When a Ga atom (bonded to 4 O; 2.51 Å from the defect) at interstitial H (charge +1; as a hydroxyl; nearest metals Zn at 2.4 Å, Ga at 2.5 Å, In at 2.8 Å, In at 2.9 Å and Zn at 2.9 Å) in amorphous InGaZnO4 is calculated with r2SCAN (remark: not checked against measurements; a learned potential made the glass; includes a lasting rearrangement of the glass; without the cell's charged background, about 0.2 eV higher per unit of positive charge; with the core hole its sign may differ), the Ga 1s BE shift (initial state only) vs. mean Ga BE of the defect-free film is -0.20 eV and the ΔEB(Ga 1s, initial state) with respect to the same site in the defect-free cell is 0.24 eV.